compound; system; theory; remark; result
gas-phase reaction MnCp(CO)2(NCMe) → MnCp(CO)(NCMe) + CO; NCMe: acetonitrile; ωB97M-V//PBE0-D3(BJ); "this method missed its lab check; unsure, as CCSD(T) disagrees"; "bond dissociation enthalpy at 298 K 140.9 kJ mol⁻¹; ΔGr at 298 K and 1 bar 85 kJ mol⁻¹; ΔGr at 500 K and 1 bar 47 kJ mol⁻¹; ΔGr at 700 K and 1 bar 9 kJ mol⁻¹"
gas-phase reaction Ca(NH2)2 → Ca(NH2) + NH2; -; r2SCAN-D4//PBE0-D3(BJ); not checked against measurements; bond dissociation enthalpy at 298 K 307.5 kJ mol⁻¹
gas-phase reaction Se(NMe2) → Se + NMe2; -; CCSD(T)//PBE0-D3(BJ); not checked against measurements; bond dissociation enthalpy at 298 K 238.4 kJ mol⁻¹
gas-phase reaction Ru(iPr-amd)2(CO)2 → Ru(iPr-amd)(CO)2 + iPr-amd; iPr-amd: N,N'-diisopropylacetamidinato; ωB97M(2)//PBE0-D3(BJ); not checked against measurements; bond dissociation enthalpy at 298 K 350.2 kJ mol⁻¹